First-principles data

| Crystal | Case | Method | Remark | Result |
|---|---|---|---|---|
| near-interface Si dangling bond (back bonds: 2 Si, 1 O) in SiO₂ on Si(001) | 1.2 Å into the Si from interface 1, total charge +1, reaction: Si-H + H in a bond of the channel → bare Si + H2 | r2SCAN meta-GGA | one path at one site in one model; the reactants have a lower arrangement; the same calculation in HSE06 missed its lab check | forward energy barrier 1.11 eV; reaction energy, ΔE 0.39 eV |
| As3≡Ga• dangling bond near the Al₂O₃/In₀.₅Ga₀.₅As(110) interface | 1.2 Å into the In0.5Ga0.5As from interface 1, the upper (110) face of In0.5Ga0.5As against Al2O3, total charge 0, reaction: Ga• + NH3 → Ga-NH2 + H | LC-ωPBE | one path at one site in one model; the dangling bond's spin starts on another atom; the released atom ends up bonded, not free; not checked against measurements | forward energy barrier 1.30 eV; reverse reaction barrier 1.89 eV; reaction energy, ΔE -0.60 eV |
| a Si dangling bond (backed by two Si and one Ge) near the interface of SiO2 on Si0.5Ge0.5(001) strained to Si | 0.8 Å into the Si0.5Ge0.5 from interface 2, total charge +1, reaction: Si-H + H in a bond of the channel → bare Si + H2 | HISS | one path at one site in one model; the H2 is bound to the site; the reactants have a lower arrangement; the same calculation in HSE06 missed its lab check | forward energy barrier 0.95 eV; reaction energy, ΔE 0.54 eV |
| near-interface O vacancy in HfSiO₄/Si(001) | 0.9 Å into the amorphous HfSiO4 from interface 1, the upper (001) face of Si against HfSiO4, total charge 0, reaction: Si-Si + H2 → Si-H + H-Si | HISS | one path at one site in one model; not checked against measurements | forward energy barrier 1.56 eV; reverse reaction barrier 2.41 eV; reaction energy, ΔE -0.85 eV |
| Ge dangling bond back-bonded to three Ge atoms near the GeO₂/Ge(111) interface | 1.0 Å into the Ge from interface 1, total charge 0, reaction: Ge• + H2 → Ge-H + H | HSE06 hybrid DFT | one path at one site in one model; the released atom ends up bonded, not free; may include a change elsewhere in the stack; the reactants have a lower arrangement; not checked against measurements | forward energy barrier 1.03 eV; reaction energy, ΔE 0.07 eV |
| O vacancy near the interface of SiO₂ on the ±c polar faces of 4H-SiC | 5.6 Å into the amorphous SiO2 from interface 2, the C face, (000-1), of 4H-SiC against SiO2, total charge 0, reaction: Si-Si + H2O → Si-OH + H-Si | HSE06 hybrid DFT | one path at one site in one model; an end point may not be fully relaxed; not checked against measurements | forward energy barrier 1.91 eV; reverse reaction barrier 3.08 eV; reaction energy, ΔE -1.17 eV |
| SiO₂ on strained Si₀.₇₅Ge₀.₂₅(110), lattice-matched in-plane to Si | Si dangling bond (backed by three Si, a centre of the Pb family) near the interface, 0.9 Å into the Si0.75Ge0.25 from interface 1, total charge 0, reaction: Si-H → bare Si + H on a nearby anion | r2SCAN meta-GGA | one path at one site in one model; the same calculation in HSE06 missed its lab check | forward energy barrier 2.04 eV |